Formula & Space group & Case & Functional & Result \\
\hline
SrMg3La2 & P4/mmm & - & GGA-PBEsol & volume 31.5 Å³ per atom \\
NaAlSn2O6 & R3 & - & DSH & calculated band gap 4.75 eV \\
cubic barium magnesium uranium oxide Ba₂MgUO₆ & #225 & neutral magnesium-on-uranium antisite, supercell size: 40 atoms, reference: pure elements & PET-OMat-S+D3(BJ) (machine-learned potential) & formation energy 11.58 eV \\
uranium aluminum silicide U$_3$Al$_2$Si$_3$ & No. 108 & - & r²SCAN & density of states within about 0.4 eV of the Fermi level 0.993 states/eV per atom; spin polarisation near the Fermi level 66.58 %; largest spin moment on one atom 2.397 μB \\
strontium platinum zinc germanide Sr$_2$Pt$_3$ZnGe$_4$ & No. 21 & silicon substituting for germanium (site 3 of 3), 1/12 substitution & r²SCAN & substitution energy -0.22 eV \\
ordered Ta$_{0.625}$Nb$_{0.375}$N & No. 38 & - & r²SCAN & calculated band gap 0.00 eV \\
Sc-Pt-Cu-Zn compound Sc$_4$Pt$_2$CuZn & No. 166 & (11-20) facet, film thickness 4.6 Å & HSE & calculated band gap 0.00 eV \\
VNbO4 & Pbcn & - & r²SCAN & lattice constant a 4.574 Å; lattice constant b 11.63 Å; lattice constant c 4.833 Å \\